Computed values

compound & space group & system & measured & theory & result \\
\hline
WHfS2Te2 & P-3m1 & -0.5% biaxial strain in the (0001) plane & - & HSE06+D3(BJ) & near-Fermi-level density of states (DOS, window half-width ≈ 0.4 eV) 0.362 states/eV per atom \\
Lu4CGa2 & I4/mmm & - & - & DFT-PBEsol & lowest zone-center optical phonon frequency (negative if imaginary) 72.59 cm^-1 \\
NbTlBa2O6 & Fm-3m & - & - & DFT (r2SCAN) & V/N 15.0 Å³ per atom \\
CO2 & P42/mnm & at 4 GPa & CO2 (solid, Pa-3) at ambient pressure: density 1.565 g/cm³ (193 K) & HSE06+D3 & lattice parameter along the a axis 3.975 Å; lattice constant c 4.489 Å; ρ 2.061 g/cm3; average nearest-neighbor distance 1.160 Å; minimum distance from C to its nearest neighbors 1.160 Å; longest C bond length in the first coordination shell 1.160 Å \\